Computed values

r2SCAN with HSE06 band edges predicts that Pt on Sc's site in ScAl7N8 (space group Cm) (an ordered alloy) (remark: spin-orbit coupling matters here, and is left out; less sure for a partly filled d or f shell; an unsure finite-size correction; the host's gap may be too narrow) has a (2−/3−) defect level above the top of the valence band of 4.37 eV and a (2−/3−) defect level below the bottom of the conduction band of 0.97 eV. HSE06 gives a substitutional I impurity at the Sb site in Al2SbAs (space group P-4m2) (atomically ordered alloy) (remark: spin-orbit coupling matters here, and is left out) a (2+/0) defect level above the top of the valence band of 1.14 eV and a (2+/0) defect level below the bottom of the conduction band of 0.20 eV. DD-r2SCAN predicts that a substitutional Sr impurity at the Hf site in polar orthorhombic HfO2 (space group Pca21) (net spin moment: 2 μB for charge +2, 1 μB for charge +1, metastable defect configuration for charge +1) (remark: the same atoms are lower as another defect; the host itself traps this carrier about as well) has a (2+/+) defect level above the top of the valence band of 1.03 eV and a (2+/+) defect level below the bottom of the conduction band of 5.84 eV. r2SCAN gives a defect pair of a substitutional Ag impurity at the Zn site and a substitutional Li impurity at the Zn site in wurtzite ZnO (lowest-energy configuration for each charge state) (remark: not checked against measurements) an acceptor ionization energy (0/−) of 0.19 eV, a pressure coefficient of ε(0/-1) − EV of -7 meV/GPa and a pressure coefficient of EC − ε(0/-1) of 17 meV/GPa. DD-r2SCAN gives Pt on C's site in C (space group Fd-3m) (net spin 0 μB at charge 0 and 1 μB at charge -1, in a metastable form at charge -1) (remark: the spin is unsure) an acceptor ionization energy (0/−) of 4.10 eV and a (0/−) defect level below the bottom of the conduction band of 1.49 eV. HSE06 gives Ga on Mg's site next to N on O's site in MgO (space group Fm-3m) (in its lowest form at each charge) (remark: not checked against measurements) a (+/0) defect level above the top of the valence band of 1.58 eV, a pressure coefficient of ε(+1/0) − EV of -2 meV/GPa and a pressure coefficient of EC − ε(+1/0) of 67 meV/GPa. r2SCAN gives a defect pair of a substitutional Ca impurity at the Ga site and a vacant Ga site in β-Ga2O3 (space group C2/m) (4-fold O-coordinated Ga site (mean distance 1.84 Å) and 4-fold O-coordinated Ga site (mean distance 1.84 Å), total magnetic moment 3 μB for q = +3 and 4 μB for q = +2) (remark: it has rearranged away from the named sites; the same atoms are lower as another defect; the spin is unsure; one charge is never the lowest (negative U); one charge would lose its carrier to a band; this method missed its lab check) a (3+/2+) defect level above the top of the valence band of -0.55 eV and a (3+/2+) defect level below the bottom of the conduction band of 3.57 eV. DD-RSH-CAM gives a substitutional Li impurity at the Y site in yttrium aluminum garnet (Y3Al5O12) (remark: the host's gap may be too wide) a (+/0) defect level above the top of the valence band of 1.88 eV, a donor ionization energy (+/0) of 6.20 eV, an acceptor ionization energy (0/−) of 2.67 eV, a (0/−) defect level below the bottom of the conduction band of 5.41 eV, a (−/2−) defect level above the top of the valence band of 3.03 eV and a (−/2−) defect level below the bottom of the conduction band of 5.05 eV. DD-RSH-CAM predicts that a substitutional Ba impurity at the Ti site in tetragonal PbTiO3 has a (0/2−) defect level above the top of the valence band of 0.87 eV and a (0/2−) defect level below the bottom of the conduction band of 2.99 eV. HSE06 predicts that a substitutional Cr impurity at the Al site in gallium aluminum phosphide Ga3AlP4 (space group P-43m) (atomically ordered alloy) (remark: less sure for a partly filled d or f shell; a charge may not be stable; this method missed its lab check) has a (−/2−) defect level above the top of the valence band of 2.09 eV and a (−/2−) defect level below the bottom of the conduction band of 0.20 eV. dielectric-dependent range-separated hybrid r2SCAN predicts that Ag on Mo's site in free-standing monolayer 2H-MoTe2 (remark: such values missed their lab check) has a (+/0) defect level above the top of the valence band of 0.45 eV, a donor ionization energy (+/0) of 1.45 eV, a CTL (+1/0) w.r.t. vacuum of -4.95 eV, an acceptor ionization energy (0/−) of 1.23 eV, a (0/−) defect level below the bottom of the conduction band of 0.67 eV and a CTL (0/-1) w.r.t. vacuum of -4.17 eV. r2SCAN with HSE06 band edges gives a substitutional Be impurity at the Ba site in rhombohedral BaTiO3 (remark: the carriers may be the host's own; a charge may not be stable; the host's gap is unsure; the carriers probably lie mostly on the host's atoms) a (2+/0) defect level above the top of the valence band of 0.91 eV and a (2+/0) defect level below the bottom of the conduction band of 3.05 eV.